First-principles data

Calculations on Tl4YCl7 (C2/m) with r2SCAN+rVV10 yield a mean Bader basin volume (Tl) of 31.7 Å³, a mean Bader basin volume (Y) of 13.6 Å³ and a mean Bader basin volume (Cl) of 31.8 Å³.
With r2SCAN+rVV10 shifted to the HSE06 gap, we obtain for Cs2SbCl4F2 (P-1) a refractive index at long wavelengths of 2.09, an electronic permittivity of 4.37, a refractive index at 589 nm of 1.66, a birefringence at long wavelengths of 0.911, a birefringence at 589 nm of 0.509 and an onset of direct absorption at 1 per μm of 1.15 eV.